Simulation summary

compound	case	theory	¹⁴N isotropic hyperfine coupling constant [MHz]	¹⁴N anisotropic hyperfine constant b (A∥ = a + 2b) [MHz]	quadrupolar coupling constant CQ for nitrogen-14 [MHz]	ηQ	Voronoi spin population of the atom [electrons]	integrated s spin density inside the atomic PAW sphere [electrons]
beta-Si3N4	O_{i}–C_{N} complex, charge 0, spin 1/2, on the N site with 3 Si at a mean 1.74 Å, about Cs symmetry, nucleus: N with 3 Si at 1.73 to 1.75 Å, 3.38 Å from the atom with the most spin, mean of 2 alike	HSE06	5.06	0.90	-2.37	0.05	0.016	0.002